DFT results

At the r²SCAN+rVV10 level, O6ReU (P4/mmm) shows a magnetic moment of 0.07 μB/atom. According to r²SCAN+rVV10, Gd2O5Sn (Cm) has a calculated least direct gap of 3.16 eV. At the DFT-r2SCAN level, Lu2O5Zn2 (C2/c) shows a density of 7.89 g/cm³ and a cohesive energy of 5.63 eV/atom. According to DFT-r2SCAN, GaLa2O6Y (P2_1/c) has a magnetic moment of 0.00 μB/atom.